W on the Ti site in Mg₂TiPd₉ (space group P4/mmm, No. 123) (substituted fraction x = 1/4) was studied in DFT-PBEsol, where its density of states within about 0.4 eV of the Fermi level equals 0.792 states/eV per atom.
Within DFT-r2SCAN, Hf₅Co₂Sb (space group Fmmm, No. 69) is found to have a density of states within about 0.4 eV of the Fermi level of 0.913 states/eV per atom.
A neutral W-on-Mo antisite defect in W₂MoGe₂Si₄ (space group I4mm, No. 107) (36-atom supercell) was studied in BEEF-vdW, where its density of states within about 0.4 eV of the Fermi level equals 0.172 states/eV per atom.
A neutral Ti-on-Ta antisite defect in Ti₂Ta₃Ge₃ (space group P6₃/mcm, No. 193) (32-atom supercell) was studied in LAK (remark: doubtful: the cells may differ in a second way, such as a distortion that only some of them made, so their differences needn't come from the stated change), where its density of states within about 0.4 eV of the Fermi level equals 0.606 states/eV per atom.
Within DFT-PBEsol, a neutral native Pu interstitial in PuO (space group R3̄m, No. 166) (28-atom supercell) (remark: doubtful) is found to have a density of states within about 0.4 eV of the Fermi level of 1.923 states/eV per atom and a spin polarisation near the Fermi level of 6.57 %.
Within DFT-PBEsol, the neutral Mn vacancy in MnCoP₆ (space group C2/m, No. 12) (32-atom supercell) is found to have a density of states within about 0.4 eV of the Fermi level of 0.420 states/eV per atom, a spin polarisation near the Fermi level of -43.07 %, a net spin moment of the cell of 3.151 μB and a largest spin moment on one atom of 1.470 μB.
The neutral Te vacancy (site 4 of 4) in ZrPtSe₂Te₂ (space group P3m1, No. 156) (36-atom supercell) was studied in DFT-HSE06 (remark: doubtful), where its density of states within about 0.4 eV of the Fermi level equals 0.235 states/eV per atom.
Within DFT-PBEsol, a neutral H interstitial in Ra2YMoO6 (space group Fm-3m) (30-atom cell) is found to have a density of states within about 0.4 eV of the Fermi level of 0.315 states/eV per atom.